Simulation summary

r²SCAN predicts that MgAl2Se4 (R-3m) has a magnetic moment of 0.00 Bohr magnetons per atom.

r²SCAN gives Li2BaCaN2 (P-4m2) a magnetic moment of 0.00 Bohr magnetons per atom.